Computed values

reaction Ru(C2H5)(Cp)* → Ru(Cp)* + C2H5* on Ru(10-11) / harmonic transition-state theory on r²SCAN+rVV10//rev-vdW-DF2 (remark: the same calculation in rev-vdW-DF2 missed its lab check on barriers; the barrier may be too low, as DFT didn't follow the whole path; the barrier may be far too high, as the path may not begin at the reactant's lowest pose) / log10 of the reverse rate constant in s⁻¹ at 300 °C, per site at unit coverages 3.5
amorphous InGaZnO$_4$ quenched at 3 K/ps, Zn atom (bonded to 4 O; 2.48 Å from the defect) at an O vacancy holding two H (charge +2; as one H on metal and a hydroxyl; the missing O was bonded to 2 In and 2 Zn; nearest metals In at 2.1 Å, In at 2.1 Å, Zn at 2.2 Å, Zn at 2.5 Å and Ga at 3.4 Å) / DFT (r2SCAN) (remark: such values missed their lab check; a learned potential made the glass) / C_Q(⁶⁷Zn) 13.1 MHz / asymmetry parameter η of the electric field gradient tensor 0.83
amorphous indium zinc oxide with an atomic In:Zn ratio of 1:5, Zn atom (neighbours O at 2.00, 2.02 and 2.08 Å; H at 1.67 Å; nearest metal Zn at 2.58 Å; 1.67 Å from the defect) at an O vacancy holding one H (charge -1; as H on metal; the missing O was bonded to 4 Zn; nearest metals Zn at 1.7 Å, Zn at 1.8 Å, Zn at 1.9 Å, Zn at 2.1 Å and Zn at 3.2 Å) / DFT (r2SCAN) (remark: such values missed their lab check; a learned potential made the glass; it may ionize in a larger cell; metals trap two of the electrons, and in HSE06 such forms are almost never as stable as charge +1) / C_Q(⁶⁷Zn) -9.3 MHz / asymmetry parameter η of the electric field gradient tensor 0.40
zinc-blende GaP [F-43m], Pd on Ga's site, charge 0, spin 3/2, about Td symmetry, nucleus: Ga with 4 P at 2.36 Å, 5.45 Å from the atom with the most spin, mean of 6 alike / DD-PBE0 on HSE06 geometries (remark: the ground state is unsure; the isotropic part lacks core polarization) / gallium-69 contact hyperfine constant 0.38 MHz / anisotropic part (A∥ − a$_{iso}$)/2 of the ⁶⁹Ga hyperfine interaction 0.09 MHz
Al_N substitution in the TiN(001)/amorphous ZrO$_2$/TiN(001) sandwich containing 5.2 extra O per nm², 1.8 Å from the electrode's outer plane at interface 1, at a site bonded to 5 Ti, 8.6×10¹³ per cm² / DFT (r2SCAN) (remark: one site in one model; the defect moves or rebonds away from this site; includes another atom's leaving its site; includes a wider rearrangement of the stack; only its sign was checked against measurements) / change in electron barrier height, ΔΦ$_B$,n (positive = higher EWF) -0.82 eV
amorphous multicomponent oxide with In, Ga and Zn cations in a mole ratio of 1:1:2, O atom (bonded to 1 In, 1 Ga and 1 Zn; 2.98 Å from the defect) at an O vacancy with one H 2.1 Å away (charge -1; as H on metal; the missing O was bonded to 1 Ga and 3 Zn; the metals nearest to the vacant site are Ga at 1.5 Å, Zn at 1.7 Å, Zn at 1.8 Å, Zn at 2.0 Å and Zn at 3.3 Å) / LAK on r²SCAN geometries (remark: such values missed their lab check; a learned potential made the glass; it may ionize in a larger cell; metals trap two of the electrons, and in HSE06 such forms are almost never as stable as charge +1) / ¹⁷O quadrupole coupling C_Q (eQV_zz/h) 4.11 MHz
step Mo((CH$_3$)$_3$CN)2(N(CH$_3$)$_2$)2* ⟶ Mo(CH$_3$C(CH$_2$)(CH$_3$)N)((CH$_3$)$_3$CN)(N(CH$_3$)$_2$)2* + H* over Mo(110) bearing 9.1 × 10¹⁴ CO cm⁻², 1.75 nm² surface supercell / RPBE//rev-vdW-DF2 (remark: the barrier may be far too high, as the path may not begin at the reactant's lowest pose; the reactant is unbound in this method, so this means little) / energy barrier for the surface reaction from the adsorbed initial state 1.35 eV
C54-TiSi$_2$(111) surface step SiH$_3$N(CH$_3$)$_2$(a) → SiH$_2$N(CH$_3$)$_2$(a) + H(a) (Si-terminated, 3.7 N(CH$_3$)$_2$/nm² preadsorbed), 1.36 nm² surface supercell / r²SCAN+rVV10//rev-vdW-DF2 (remark: the same calculation in rev-vdW-DF2 missed its lab check on clean surfaces' barriers; an adsorbed state may be short-lived; it may split as it lands; the layer rearranges into a higher form than its reference, and a lower one may exist) / energy barrier for the surface reaction from the adsorbed initial state 0.58 eV
the reaction Rh(CH2CHCH2)(CO)2* → Rh(CH2CHCH2)(CO)* + CO* on Rh(111) precovered with 2.0 CH2CHCH2 per nm², 1.01 nm² cell / harmonic transition-state theory on rev-vdW-DF2 (remark: this method missed its lab check on clean surfaces' barriers; no saddle, as the path falls straight to the products; may be too fast, as any rise to the separated fragments isn't counted) / log10 k$_{fwd}$ (s⁻¹) at 200 °C 13.0 / log10 k$_{fwd}$ (s⁻¹) at 300 °C 13.1 / log10 k$_{fwd}$ (s⁻¹) at 400 °C 13.1 / common logarithm of the reaction probability per surface collision from the gas phase at 300 °C, layer blocking not included 0.0
hydroxylated α-Al2O3(0001), with 15.3 bridging OH per nm², band of the Al-O stretch of O bonded to two Al and Ru (mixed with the bend of CH bonded to two C and Ru; one mode per cell) at the reacting site after the step O-H* + Ru(EtCp)2 → O-Ru(EtCp)* + EtCpH, 1.4 nm² cell / rev-vdW-DF2 (remark: not checked against measurements; the product may have lower forms) / infrared intensity I$_⊥$ (per cell, field perpendicular to the surface plane) 40 km/mol
the aqueous equilibrium [Ru(H2PO4)2(H2O)4]⁺ ⇌ [Ru(H2PO4)2(OH)(H2O)3] + H⁺, ligand, in any protonation state: phosphate / PBE0-D3(BJ)/SMD//B3LYP-D4 with 12 explicit outer waters (remark: the same calculation in ωB97M-V/SMD missed its lab check; the method's mean absolute error on like measurements is 2.2 log units) / acid dissociation constant (pKa) at 25 °C 4.8
Si$_2$Cl$_6$* → SiCl$_2$SiCl$_3$* + Cl* on the Ni-terminated (100) surface of δ-Ni$_2$Si (b < a < c setting) with 3.8 CO/nm² preadsorbed, 1.05 nm² surface supercell / harmonic transition-state theory on rev-vdW-DF2 (remark: this method missed its lab check on clean surfaces' barriers; the layer rearranges into a higher form than its reference, and a lower one may exist; DFT didn't follow the whole path; may be too fast, as any rise to the separated fragments isn't counted) / log10 k$_{fwd}$ (s⁻¹) at 200 °C 7.2 / log10 k$_{fwd}$ (s⁻¹) at 300 °C 8.0 / log10 k$_{fwd}$ (s⁻¹) at 400 °C 8.5
Pca2₁ ZrO$_2$ with 3.12% Sc on cation sites and 1.56% H on anion sites, at zero stress, one Zr$_{31}$ScO$_{63}$H SQS realization, spatially uniform switching, roles of polar and spacer layers exchanged / HSE06 on r²SCAN+rVV10 geometries (remark: not checked against measurements; the band's highest image may be no saddle; may be too low, as this method's own top may lie elsewhere; another path to the same state is lower) / ΔE$_{sw}$ (switching barrier) 50.9 meV per formula unit
amorphous multicomponent oxide with In, Ga and Zn cations in a mole ratio of 1:2:1, O atom (bonded to 1 In and 2 Ga at 1.84 to 2.15 Å), defect-free, melt-quenched sample 6 / DFT (r2SCAN) (remark: such values missed their lab check; a learned potential made the glass) / ¹⁷O quadrupole coupling C_Q (eQV_zz/h) 4.17 MHz / asymmetry parameter η of the electric field gradient tensor 0.38
product complex of the gas-phase ligand exchange AlH(CH3)2 + Al(N(CH3)2)3 → AlH(N(CH3)2)(CH3) + Al(N(CH3)2)2(CH3), multiplicity = 1 / PW6B95-D3(BJ)//ωB97X-D3(BJ) (remark: not checked against measurements) / H(298 K) − ΣH(free reactants, 298 K) -242.6 kJ/mol
cubic diamond (carbon), Mg-Sn pair (Mg$_{\mathrm{C}}$–Sn$_{\mathrm{C}}$), minimum-energy configuration at every charge state / hybrid DFT (HSE06) / lowest principal elastic dipole moment at charge -1 and E$_F$ = E$_v$ (positive sign: defect expands the lattice) 29.2 eV / middle of the three eigenvalues of the elastic dipole P, charge state q = -1, Fermi level pinned at the VBM, P > 0 for expansion 73.4 eV / maximum principal elastic dipole, charge -1, E$_F$ − E$_{VBM}$ = 0 (positive for expansion) 107.5 eV
bare (10$\bar{1}$0) face of beta-Si$_3$N$_4$, C atom (bonded to H and 2 C; one of 5 alike) of intact adsorbed aniline, coverage = 0.76/nm2 / r²SCAN ΔSCF on r²SCAN+rVV10 geometries (remark: its lab check passed, but had no case like this; at best metastable, as a reacted form is lower; a bond of the surface opens; less sure, as electrons probably drifted into a level that the hole pulls down) / C 1s core-level binding energy (CLBE, from the surface's pre-adsorption vacuum level, aligned to one measured peak) 291.46 eV
rhombohedral BaTiO3 [R3m], P on Ti's site, with the pure elements as reservoirs / r²SCAN with HSE06 band edges (remark: not checked against measurements) / ΔH$_f$ (E$_F$ = E$_{VBM}$ + E$_g$/2) 2.98 eV / q minimizing the formation energy E$_f$(q) at E$_F$ = E$_g$/2 above the VBM 1 e
cubic WN (tungsten mononitride) [Pm$\bar{3}$m, cubic], Cr interstitial / PBEsol on r²SCAN geometries (remark: not checked against measurements) / dissolution energy of Cr, referenced to bulk Cr -0.54 eV
rutile germanium dioxide [P4$_2$/mnm, tetragonal], Ge-site Tc, total magnetic moment 1 μB for q = +2 and 2 μB for q = +1 / HISS / ΔQ (+2/+1) 1.08 amu^½ Å / maximum ionic displacement between the +2 and +1 charge states 0.08 angstrom
pristine Ta(110), Cl atom (in Cl4W; bonded to W, and to 3 Ta of the surface; one of 4 alike) of the adsorbed product of the step WCl5 → WCl4* + Cl*, coverage = 0.81/nm2 / r²SCAN ΔSCF on r²SCAN+rVV10 geometries (remark: its lab check passed, but had no case like this; the product may have lower forms) / Cl 2p3/2 BE (vs. E$_F$, one-point calibration to experiment) 200.22 eV
aqueous InCl$_2$(H$_2$O)-NHIn(OH)$_2$(H$_2$O) + HF$_2$⁻ reaction (In–N cleavage, InN cluster model), plus 3 explicit H2O, etchant conc. 1 M, route beginning with attachment of the incoming group to the metal / r²SCAN-D4/SMD//B3LYP-D4 (remark: this method missed its lab check; includes the metal's uptake of water; the metal may hold too few waters; forms with a further bridge, which can be much lower, were left out) / ΔG of the reactant complex vs. separated reactants (25 °C) -52.1 kJ/mol / Gibbs free energy change at 25 °C from the separated reactants to transition state 1 (In-F bond-forming step) -31.2 kJ/mol / ΔG(INT) relative to isolated reactants (bond unbroken, new metal-bound group other than H₂O, T = 25 °C) -67.5 kJ/mol / Gibbs energy of the In–N cleavage/H-transfer transition state TS2 at 25 °C relative to the reactants at infinite separation -13.0 kJ/mol / product-complex free energy at 25 °C, referenced to the free reactants -90.2 kJ/mol
cleavage of SiH$_3$Cl* into SiH$_2$Cl* and H* on NiSi(111) with Ni/Si termination and 1.9 preadsorbed Cp per nm², 1.54 nm² surface supercell / harmonic transition-state theory on r²SCAN+rVV10//rev-vdW-DF2 (remark: the same calculation in rev-vdW-DF2 missed its lab check on clean surfaces' barriers; an adsorbed state may be short-lived; the surface itself rearranges) / log10 k$_{fwd}$ (s⁻¹) at 200 °C 11.1 / log10 k$_{fwd}$ (s⁻¹) at 300 °C 11.3 / log10 k$_{fwd}$ (s⁻¹) at 400 °C 11.5
F-terminated α-quartz SiO$_2$(0001) (9.7 F/nm²), etch step (*O)SiF3 + *Si-F → *O-*Si + SiF4(g) (SiF4 leaving, with a neighbour's F; once the site has reacted with 1 HF), 1.44 nm² supercell / r²SCAN+rVV10 / change in surface-normal dipole per cell at the TS vs. the pre-reaction surface (outward positive) -0.14 e Å / outward surface dipole change per cell from before to after the step, with any gas-phase product removed 0.13 e Å
As vacancy near the heterointerface of Al$_{0.25}$Ga$_{0.75}$As grown pseudomorphically on GaAs(001), GaAs side of interface 1, depth 6.4 Å, 4 Ga first neighbours / TASK (remark: one site in one model; a metastable level in HSE06; the same calculation in HSE06 missed its lab check) / E(+1/0) − E$_V$, with E$_V$ of GaAs 0.68 eV / E(0/-1) − E$_V$, with E$_V$ of GaAs 0.58 eV
hexagonal CdS (cadmium sulfide) [P6$_3$mc, hexagonal], wurtzite, uniaxial tension along [10$\bar{1}$0], all other stress components relaxed / DFT (r2SCAN) / minimum phonon frequency over q-points commensurate with a small supercell at a tensile strain of 19.4% (excluding acoustic modes at Γ, imaginary given as negative) 1.04 THz
wurtzite GaN [P63mc], Re on Ga's site, charge +2, spin 1, about C3v symmetry, nucleus: N with 1 Re at 1.92 Å and 3 Ga at 2.02 to 2.04 Å, 1.92 Å from the atom with the most spin, mean of 3 alike / hybrid DFT (HSE06) / ¹⁴N isotropic hyperfine coupling constant -1.56 MHz / ¹⁴N dipolar HFCC A$_{dip}$ (A∥ = A$_{iso}$ + 2A_dip) -1.36 MHz / ¹⁴N nuclear quadrupole coupling constant 0.35 MHz / η$_Q$ 0.88 / Voronoi spin population of the atom 0.085 electrons / l = 0 projected spin population in the atom's PAW sphere -0.001 electrons
the reaction Al(CH3)2Cl* → Al(CH3)Cl* + CH3* on Al-terminated RuAl(100) precovered with 1.9 PF3 per nm², 1.07 nm² cell / harmonic transition-state theory on r²SCAN+rVV10//rev-vdW-DF2 (remark: the same calculation in rev-vdW-DF2 missed its lab check on clean surfaces' barriers; the surface itself rearranges; may be too fast, as any rise to the separated fragments isn't counted) / common logarithm of the reaction probability per surface collision from the gas phase at 300 °C, layer blocking not included 0.0
Pt(PF$_3$) on PtSi(011) (axes b < a < c), Si termination, precovered with 10.1 Si per nm², 1.58 nm² surface supercell / rev-vdW-DF2 (remark: this method missed its lab check on clean surfaces) / formation energy taking Pt(s), HF(g), PH$_3$(g) and H$_2$(g) as the reference states -3.55 eV / E$_{ads}$ − E$_{ads}$(clean surface), positive if weaker -0.78 eV
the aqueous equilibrium [Hg(C3H3O4)(H2O)4]⁺ ⇌ [Hg(C3H3O4)(OH)(H2O)2] + H2O + H⁺, ligand, in any protonation state: malonate / ωB97M-V/C-PCM//B3LYP-D4 with no outer waters and a literature proton hydration energy (remark: the same calculation in ωB97M-V/SMD missed its lab check) / acid dissociation constant (pKa) at 25 °C -3.8
short-circuited Rh(001)/PbTiO$_3$(001)/Rh(001) capacitor with a tetragonal P4mm film, 16 cation-plane slab terminated by TiO$_2$ at the bottom and PbO at the top, Rh electrodes (fcc) strained in-plane to the film, abrupt interfaces, single domain, P down (toward the bottom interface) / RPBE on r²SCAN+rVV10 geometries (remark: not checked against measurements; carriers spilled into the film in r2SCAN+rVV10, so barriers and fields reflect a pinned band edge, not the interface) / normal component of the electric field within the film (negative if directed against the polarisation) -3.9 MV/cm
gas-phase abstraction Ru(MeCp)2 + OH → Ru(cyclo[C(CH2)CHCHCHCH])(MeCp) + H2O / ωB97M-V//ωB97X-D3(BJ) (remark: this method missed its lab check on activation energies) / enthalpic barrier at 298 K from infinitely separated reactants along the doublet reaction path -10.9 kJ/mol